{"compound": "Sn2Si3Ge3", "space_group": "Pm", "method": "r2SCAN+rVV10", "remark": "doubtful: it includes the strain energy of another functional's geometry", "energy of mixing from SnGe3 and SnSi3 in the R3m structure [meV/atom]": 19.21}